1. ErH3 (P-3c1): r²SCAN states at the Fermi level per eV per atom of its element (Er 5d) 0.014, states at the Fermi level per eV per atom of its element (H 1s) 0.003
2. Al8Cr4Nd (I4/mmm): r²SCAN states at the Fermi level per eV per atom of its element (Nd 5d) 0.41, states at the Fermi level per eV per atom of its element (Cr 3d) 0.38, states at the Fermi level per eV per atom of its element (Al 3p) 0.13
3. Pd3La7 (P63mc): r²SCAN states at the Fermi level per eV per atom of its element (La 5d) 1.15, states at the Fermi level per eV per atom of its element (La 4f) 0.11, states at the Fermi level per eV per atom of its element (Pd 4d) 0.12
4. Pd4RhTi5 (P4/mmm): r²SCAN states at the Fermi level per eV per atom of its element (Ti 3d) 1.24, states at the Fermi level per eV per atom of its element (Rh 4d) 0.32, states at the Fermi level per eV per atom of its element (Pd 4d) 0.26
5. Mg5In2Ga2 (Cmce): r²SCAN states at the Fermi level per eV per atom of its element (In 5s) 0.097, states at the Fermi level per eV per atom of its element (In 5p) 0.64, states at the Fermi level per eV per atom of its element (Ga 4s) 0.086, states at the Fermi level per eV per atom of its element (Ga 4p) 0.71
6. AlZn4Ni5 (P4/mmm): r²SCAN states at the Fermi level per eV per atom of its element (Ni 3d) 0.44, states at the Fermi level per eV per atom of its element (Zn 3d) 0.010, states at the Fermi level per eV per atom of its element (Al 3p) 0.31
7. Ir4MgY2Si3 (P-4m2): r²SCAN states at the Fermi level per eV per atom of its element (Y 4d) 0.87, states at the Fermi level per eV per atom of its element (Ir 5d) 0.43, states at the Fermi level per eV per atom of its element (Si 3p) 0.51
8. La2Ni3GaSn4 (P-4m2): r²SCAN states at the Fermi level per eV per atom of its element (Sn 5p) 0.26